| crystal | system | functional | remark | energy barrier for permeation from the gas phase to the highest saddle point on the most favourable path through the glass [eV] | migration barrier from the lowest-energy site to the highest saddle point on the most favorable path through the glass [eV] |
|---|---|---|---|---|---|
| amorphous SiO2 of low density | one H2 molecule, at one cell's bottleneck, in a ring of 8 Si and 8 O atoms, centred 2.79 Å from the nearest atom of the undisturbed glass, closest contact H to O 2.58 Å | PBE0-D3(BJ) on r2SCAN+rVV10 geometries | not checked against measurements; the glass is a bond-switching model | -0.08 | 0.06 |